1. orthorhombic ZrO₂ (Pbcn, nonpolar) doped with 6.25 cation% Sc and 3.12 anion% Cl, stress-free, one quasi-random Zr30Sc2O62Cl2 cell: DFT-PBEsol (remark: not checked against measurements) shortest lattice parameter of the pseudocubic cell 5.023 Å, intermediate pseudocubic lattice parameter 5.214 Å, largest pseudocubic lattice parameter 5.661 Å
2. (La, V)-codoped t-HfO₂ (P42/nmc) with dopants on 3.12% and 3.12% of cation sites, respectively, stress-free, one quasi-random Hf30LaVO64 cell: DFT-r2SCAN (remark: not checked against measurements; the tetragonal cell is distorted, and is tetragonal only on average) shortest lattice parameter of the pseudocubic cell 5.080 Å, intermediate pseudocubic lattice parameter 5.090 Å, largest pseudocubic lattice parameter 5.240 Å
3. antipolar orthorhombic (Pbca) ZrO2 with Ba on 3.12% of the cation sites and Ta on 6.25% of the cation sites, stress-free, one quasi-random Zr29Ta2BaO64 cell: r²SCAN+rVV10 (remark: not checked against measurements) shortest lattice parameter of the pseudocubic cell 5.046 Å, intermediate pseudocubic lattice parameter 5.100 Å, largest pseudocubic lattice parameter 5.272 Å
4. La:HfO₂ in the antipolar Pbca phase, 12.5 cation% La, with compensating V_O on 3.12% of O sites, clamped to the polar phase's (111) plane at -2% biaxial strain, in its own lowest orientation, one quasi-random Hf28La4O62 cell: DFT-r2SCAN (remark: not checked against measurements) shortest lattice parameter of the pseudocubic cell 5.033 Å, intermediate pseudocubic lattice parameter 5.141 Å, largest pseudocubic lattice parameter 5.259 Å
5. Sn-alloyed polar Pca2₁ ZrO₂ with Sn on 6.25% of cation sites, clamped to the polar phase's (111) plane at +2% biaxial strain, in its own lowest orientation, one quasi-random Zr30Sn2O64 cell: r²SCAN+rVV10 (remark: not checked against measurements) shortest lattice parameter of the pseudocubic cell 5.092 Å, intermediate pseudocubic lattice parameter 5.113 Å, largest pseudocubic lattice parameter 5.338 Å
6. non-polar orthorhombic HfO₂ (space group Pbcn) co-doped with 12.5 cat.% Y and 6.25 cat.% W, stress-free, one quasi-random Hf26Y4W2O64 cell: DFT-PBEsol (remark: not checked against measurements) shortest lattice parameter of the pseudocubic cell 4.945 Å, intermediate pseudocubic lattice parameter 5.215 Å, largest pseudocubic lattice parameter 5.728 Å
7. tetragonal (P42/nmc) Hf0.5Zr0.5O2 with La on 3.12% of the cation sites and H on 1.56% of the anion sites, stress-free, one quasi-random Zr16Hf15LaO63H cell: DFT-PBEsol (remark: not checked against measurements) shortest lattice parameter of the pseudocubic cell 5.077 Å, intermediate pseudocubic lattice parameter 5.084 Å, largest pseudocubic lattice parameter 5.186 Å
8. Ba,W co-doped antipolar orthorhombic Pbca ZrO₂ with 6.25% Ba and 6.25% W on the cation sites, stress-free, one quasi-random Zr28Ba2W2O64 cell: DFT-PBEsol (remark: not checked against measurements) shortest lattice parameter of the pseudocubic cell 5.076 Å, intermediate pseudocubic lattice parameter 5.120 Å, largest pseudocubic lattice parameter 5.267 Å